{"formula": "SbSe", "sg": "P-3m1", "xc": "rev-vdW-DF2", "heat of formation [eV/atom]": -0.21}
{"formula": "Ba₂ZnTeO₆", "sg": "Fm-3m", "xc": "hybrid DFT (HSE06)", "heat of formation [eV/atom]": -2.03}
{"formula": "Ni20Cd9", "sg": "P321", "xc": "DFT (r2SCAN)", "heat of formation [eV/atom]": 0.07}
{"formula": "YScO₂(O₂)", "sg": "Cm", "xc": "DFT (r2SCAN)", "heat of formation [eV/atom]": -3.16}
{"formula": "AlCrV2O8", "sg": "C2/m", "xc": "r2SCAN+U", "heat of formation [eV/atom]": -2.57}
{"formula": "InC₃Te", "sg": "P-6m2", "xc": "rev-vdW-DF2", "heat of formation [eV/atom]": -0.10}
{"formula": "ZnMn4Fe3N8", "sg": "P-4m2", "xc": "DFT (r2SCAN)", "heat of formation [eV/atom]": -0.30}
{"formula": "PdBe₄Al", "sg": "F-43m", "xc": "DFT (r2SCAN)", "heat of formation [eV/atom]": -0.37}
{"formula": "PmMgGe", "sg": "I4/mmm", "xc": "DFT (r2SCAN)", "heat of formation [eV/atom]": -0.76}
{"formula": "Ta₂Se", "sg": "P4/mmm", "xc": "DFT (r2SCAN)", "heat of formation [eV/atom]": -0.51}
{"formula": "Ta₂Zn₃Al₁₄Si", "sg": "C2/m", "xc": "DFT (r2SCAN)", "heat of formation [eV/atom]": -0.03}
{"formula": "DyMgGa", "sg": "P-62m", "xc": "DFT (r2SCAN)", "heat of formation [eV/atom]": -0.57}